First-principles data

Crystal & System & Functional & Remark & Result \\
\hline
amorphous Si3N4 with 4.3 NH2 and 4.3 NH per nm² & etch step (*N)3Si(NH2) + HF(g) + NH3(g) → (*N)3SiF + NH3(g) + NH3(g) (HF replacing NH2, with NH3 as the proton's relay), at the Si that starts bonded to N at 1.72, N at 1.75, N at 1.77 and N at 1.77 Å, whose 1.72 Å bond breaks, 1.16 nm² cell & HSE06-D3(BJ)//r2SCAN+rVV10 & not checked against measurements; its edge-sharing tetrahedra may be unusually reactive; one patch of a glass that a learned potential made; one site of one small amorphous model; the surface is metastable, as it has a lower form & energy of the separated products relative to the separated reactants -0.95 eV; adsorbed product complex energy with respect to the isolated reactants -1.61 eV; E$_{des}$ (both gaseous products together) 0.66 eV \\
cleavage of adsorbed CHC into adsorbed C2 and one H adatom on the Si-terminated (021) face of TiSi$_{2}$ in the C49 structure (lattice constants ordered a < c < b) & - & rev-vdW-DF2 & not checked against measurements & ΔE of reaction with adsorbates at infinite separation 0.37 eV \\
NO* dissociation to N* and O* on the Cu(111) surface & - & optB88-vdW//rev-vdW-DF2 & not checked against measurements & ΔE of reaction with adsorbates at infinite separation -0.20 eV \\
porous organosilicate glass (SiCOH) with two methyl groups to three Si (modelled as Si27C18O45H54) & reaction Si-O + HCl → Si-Cl + H-O of one molecule with one Si-O bond, at one 1.63 Å bond picked for a low transition state, with the attacked Si bonded to 3 O and 1 C, and the leaving O to 2 Si at an angle of 144° to the bond & PBE0-D3(BJ) on r2SCAN+rVV10 geometries & the same calculation in r2SCAN+rVV10 missed its lab check on reaction energies; the glass is a bond-switching model & reaction energy ΔE referenced to the isolated molecule and the bare glass, negative if favorable -0.07 eV \\
the reaction IrHF5* → IrF5* + H* on Ir(111) & - & rev-vdW-DF2 & this method puts whole depositions too far uphill & ΔE of reaction with adsorbates at infinite separation -0.61 eV \\
scission of CH$_{3}$C(CH$_{2}$)NH$_{2}$* into CH$_{2}$C(CH$_{2}$)NH$_{2}$* and H* on the (100) face of the δ phase of Ni$_{2}$Si terminated by Ni (axes b < a < c) & - & RPBE//rev-vdW-DF2 & not checked against measurements & ΔE of reaction with adsorbates at infinite separation 0.33 eV \\
amorphous SiO2 with 4.1 OH per nm² & reaction phenol → OPh* + H* (by O-H scission, opening one of the surface's Si-O bonds), 1.45 nm² cell & optB88-vdW//r2SCAN+rVV10 & not checked against measurements; one patch of a glass that a learned potential made; the slab has a lower form & reaction energy before product desorption, relative to the separated reactants -0.91 eV \\
the reaction CH3OH* → CH2OH* + H* on Pt(111) & - & RPBE//rev-vdW-DF2 & not checked against measurements & ΔE of reaction with adsorbates at infinite separation -0.14 eV \\
the reaction BN(C(CH3)(NCH3))(CH3)* → Me-amd* + B* on Ru(0001) & Me-amd: N,N'-dimethylacetamidinate & RPBE//rev-vdW-DF2 & not checked against measurements & ΔE of reaction with adsorbates at infinite separation 0.98 eV \\
the reaction CH3CH(CH2)CH3* → CH3C(CH2)CH3* + H* on Al/Sc-terminated Al3Sc(111) & - & RPBE//rev-vdW-DF2 & not checked against measurements & ΔE of reaction with adsorbates at infinite separation 0.06 eV \\
reaction Ni(CH3CH(CH2)CH3)Cl* → Ni(CH3C(CH2)CH3)Cl* + H* on Al/Ni-terminated NiAl(110) & - & r2SCAN+rVV10//rev-vdW-DF2 & this method puts whole depositions too far uphill & ΔE of reaction with adsorbates at infinite separation -0.42 eV \\
loss of one H atom from adsorbed COH to the Mo(110) surface, leaving CO* and H* & - & r2SCAN+rVV10//rev-vdW-DF2 & not checked against measurements & ΔE of reaction with adsorbates at infinite separation -0.91 eV \\
H-terminated InN(0001)-(2×2) with N adatoms & reaction H* + H* → H2(g) (recombinative desorption) at an adatom and the nearest rest atom (N-H and In-H), cell cross-section 1.30 nm² parallel to the surface & r2SCAN+rVV10 & not checked against measurements; a structure isn't fully relaxed & reaction energy with products at infinite separation 2.67 eV; desorption energy of the gaseous product 0.14 eV \\
otherwise H-covered Si(110) & reaction SiCl3* + H* → SiCl2* + HCl(g) (elimination from an adsorbed fragment; the group's Cl leaves with the other site's H, and its Si atom bonds to that site) at two bonded surface atoms (Si-SiCl3 and Si-H), 1.25 nm² cell & HSE06-D3(BJ)//r2SCAN+rVV10 with a CCSD(T) cluster correction & not checked against measurements & reaction energy ΔE with the products at infinite separation 2.57 eV; reaction energy (to the adsorbed products, before desorption) 2.42 eV; desorption energy of the gas-phase product 0.15 eV \\
amorphous HfO2 with 6.7 OH per nm² & reaction BuPO3H2 → O2P(OH)Bu* + H* (by O-H scission; BuPO3H2 = butylphosphonic acid), 1.19 nm² cell & optB88-vdW//r2SCAN+rVV10 & not checked against measurements; one patch of a glass that a learned potential made & reaction energy before product desorption, relative to the separated reactants -2.25 eV \\
a-Zr$_{2}$Al$_{2}$O$_{7}$ & reaction Al-O + H2O → Al-OH + H-O of one molecule with one Al-O bond, for one 1.75 Å Al–O bond chosen for a low-energy transition state, attacked Al bonded to 4 O, leaving O bonded to 2 Al and 1 Zr at 108° and 112° to that bond & r2SCAN on r2SCAN+rVV10 geometries & the same calculation in r2SCAN+rVV10 missed its lab check on reaction energies; a learned potential made the glass; other bonds change too; the search is unsure in glasses with a metal; the molecule falls apart with no barrier; the attacked bond doesn't fully break & reaction energy ΔE referenced to the isolated molecule and the bare glass, negative if favorable -0.23 eV \\